reaction MoO(PhEt)* → MoO* + PhEt* on Mo(321), PhEt: ethylbenzene by r2SCAN+rVV10//rev-vdW-DF2 (remark: the same calculation in rev-vdW-DF2 missed its lab check) → forward activation barrier from the adsorbed reactant 0.82 eV